Si(111) terminated with 2/3 H and 1/3 I under −1.5% strain
functional: our DFT code (r2SCAN)
ionisation potential Ip: 5.00 eV
electron affinity χs: 4.38 eV

diamond (111) terminated with 2/3 N and 1/3 H under −2% strain
functional: our DFT code (r2SCAN)
ionisation potential Ip: 5.43 eV
electron affinity χs: 1.04 eV

diamond (111) terminated with 2/3 H and 1/3 OH
functional: VASP (HSE06)
ionisation potential Ip: 4.53 eV
electron affinity χs: -0.781 eV

2:1 mixed CH3/CN monolayer on +1% strained Ge(111)
functional: VASP (HSE06)
ionisation potential Ip: 5.56 eV

Si-polar (111) 3C-SiC with a 2:1 mixed monolayer of F and OH
functional: our DFT code (r2SCAN)
ionisation potential Ip: 7.21 eV

Si-face 3C-SiC(111) terminated with 2/3 H and 1/3 OH under −0.5% strain
functional: our DFT code (r2SCAN)
ionisation potential Ip: 5.73 eV

equimolar mixed monolayer of CN, F and P chemisorbed on C-terminated 3C-SiC(111) strained by +2%
functional: HSE06
ionisation potential Ip: 9.83 eV
electron affinity χs: 7.73 eV

⅓ Br + ⅓ CN + ⅓ OH on Si(111)
functional: HSE06
ionisation potential Ip: 6.94 eV
electron affinity χs: 5.81 eV

Si(111) with mixed Br/Cl/NC termination (1/3 ML each) under +2% strain
functional: HSE06
ionisation potential Ip: 6.89 eV
electron affinity χs: 5.90 eV

Si(111) with 1/3 ML each of H, OH and SH under −2% strain
functional: our DFT code (r2SCAN)
ionisation potential Ip: 4.82 eV
electron affinity χs: 4.28 eV

(H + I)/Ge(111) at coverages θ_H = 2/3 and θ_I = 1/3
functional: VASP (HSE06)
ionisation potential Ip: 5.12 eV
electron affinity χs: 4.37 eV

⅔ CF3 + ⅓ Sb on Ge(111)
functional: our DFT code (r2SCAN)
ionisation potential Ip: 5.70 eV
electron affinity χs: 5.35 eV

CN on the Si face of 3C-SiC(111) at −1% strain
functional: our DFT code (r2SCAN)
ionisation potential Ip: 10.8 eV
electron affinity χs: 9.17 eV

silicon (111) surface strained by −1.5% with hydrogen on two thirds of its sites and SH on the rest
functional: HSE06
ionisation potential Ip: 5.13 eV
electron affinity χs: 4.14 eV

C-polar 3C-SiC(111) surface with a mixed 2:1 H/Cl termination
functional: HSE06
ionisation potential Ip: 6.16 eV
electron affinity χs: 3.94 eV

Si-polar 3C-SiC(111) with adsorbed fluorine
functional: our DFT code (r2SCAN)
ionisation potential Ip: 8.54 eV